a free-standing (101) slab of polar orthorhombic (Pca21) HfO$_{2}$ with 8 cation layers (polar axis c, 1×2 cell, with 3 × (OH⁻ added on the positive face and H⁺ added on the negative face) per 73 Å² cell) was studied in one-shot HSE06 on r2SCAN+rVV10 orbitals and geometries (remark: not checked against measurements), where its E$_{rel}$ of the parent crystal (reference: bulk monoclinic P21/c) equals 71.9 meV per cation.
a free-standing (001) slab of polar orthorhombic (Pca21) ZrO$_{2}$ with 4 cation layers (polar axis c, in-plane lattice relaxed, with areas as cut, bare, faces named by its polarization as cut) was studied in LDA on r2SCAN+rVV10 geometries (remark: not checked against measurements), where its E$_{rel}$ of the parent crystal (reference: bulk monoclinic P21/c) equals 40.1 meV per cation.
a free-standing (011) slab of nonpolar orthorhombic (Pbcn) Hf$_{0.5}$Zr$_{0.5}$O$_{2}$ with 5 cation layers (indexed on a 4.9 × 5.7 × 5.2 Å cell, Hf and Zr in alternate planes, bare) was studied in LDA on r2SCAN+rVV10 geometries (remark: not checked against measurements), where its E$_{rel}$ of the parent crystal (reference: bulk monoclinic P21/c) equals 194.4 meV per cation.